## Mg$_{3}$WRh$_{4}$ in I4/mmm, $\mathrm{V_{Rh}}^{0}$ defect, supercell size: 32 atoms, reference: pure elements
r2SCAN results
energy of formation: 2.31 eV

## LaIrZn in P-6m2, (11-20) surface, 6.5 Å film
HSE06 results
vacuum work function: 3.37 eV

## ZrRuRhGa in F-43m, (110) surface, 8.8 Å film
rev-vdW-DF2 results
remark: doubtful: it includes the strain energy of another functional's geometry
surface energy σ: 2.19 J/m²

## TeSe in P2$_{1}$2$_{1}$2$_{1}$, (0 0 1) face, 16.8-Å-thick slab
HSE12s results
remark: doubtful: this k-mesh is coarse for a metal
IP: 5.04 eV

## Zr$_{4}$CuAs in P4/mcc, (1 0 1) face, 4.1-Å-thick slab
r²SCAN+SOC results
vacuum work function: 3.59 eV

## VCr$_{2}$Mn$_{3}$ in P4/mmm, (1 1 0) face, 9.9-Å-thick slab
r2SCAN results
surface energy σ: 3.22 J/m²

## YWN$_{3}$ in Pmc2$_{1}$
DSH results
computed widest DOS gap near the Fermi level E$_{F}$: 2.693 eV
computed occupied-unoccupied gap: 2.693 eV

## WSnS$_{4}$ in C2/m, atomically thin sheet, 1L
LDA results
remark: doubtful: it includes the strain energy of another functional's geometry
formation energy per atom: -0.40 eV per atom

## V$_{2}$CoNi$_{5}$ in I4/mmm
SevenNet-l3i5 (machine-learned potential) results
formation energy per atom: -0.20 eV per atom

## CaPtH4 in Immm, (100) surface, 3.9 Å film
HISS+SOC results
EA: 3.02 eV

## Nb5CoRu5Pt in Imm2
HISS results
N(E) within ~0.4 eV of E$_{F}$: 0.495 states/eV per atom

## SrAuCuGe2 in I-4m2, (100) surface, 10.9 Å film
PBEsol results
surface energy σ: 1.00 J/m²

## PdTe$_{5}$ in P2/m, (1 0 0) face, 15.3-Å-thick slab
r2SCAN results
N(E) within ~0.2 eV of E$_{F}$: 0.500 states/eV per atom

## RbCuTe$_{3}$ in C2/c, (0 0 1) face, 7.7-Å-thick slab
HSE06 results
computed energy band gap: 0.74 eV

## Rh3Co7 in Amm2, (110) surface, 7.8 Å film
r2SCAN results
vacuum work function: 4.51 eV

## LuSc$_{3}$Nb$_{4}$Si$_{4}$ in I4mm
r2SCAN results
formation energy per atom: -0.69 eV per atom

## Sc$_{2}$ZrO in P6$_{3}$/mmc, (10-10) face, 13.6-Å-thick slab
HSE06 results
N(E) within ~0.2 eV of E$_{F}$: 0.705 states/eV per atom

## TiTa$_{2}$ in I4/mmm, (1 1 0) face, 11.6-Å-thick slab
r²SCAN+SOC results
surface energy σ: 2.33 J/m²

## MgCoCrS$_{4}$ in Imma, $\mathrm{Al_{Cr}}$ defect, substitution level 1/4
PBEsol+DMFT results
largest paramagnetic-state d-shell local moment at long times: 3.123 Bohr magnetons
maximum equal-time d-shell moment: 3.333 Bohr magnetons

## YInSnBr6 in P312
PET-OMAD-S (machine-learned potential) results
lowest zone-center optical phonon frequency (negative if imaginary): 11.16 cm-1

## VS$_{2}$ in Cmce, atomically thin sheet, 2-layer-thick film
LDA results
N(E) within ~0.2 eV of E$_{F}$: 0.992 states/eV per atom
largest local magnetic moment (spin contribution): 0.010 Bohr magnetons

## Yb$_{2}$CoNi$_{3}$Si$_{4}$ in C222
TM results
remark: doubtful: it includes the strain energy of another functional's geometry
enthalpy of mixing ΔH$_{mix}$ from the I4/mmm end members YbNi$_{2}$Si$_{2}$ and YbCo$_{2}$Si$_{2}$: 7.031 meV atom⁻¹

## BaSr$_{2}$Zn in C2/m, $\mathrm{O_{i}}^{0}$ defect, 32 atoms per supercell
r2SCAN results
greatest distance moved by any host atom: 0.339 Å

## NbWGeSi3 in P4mm, neutral W vacancy, 24-atom cell
AM05 results
N(E) within ~0.4 eV of E$_{F}$: 0.324 states/eV per atom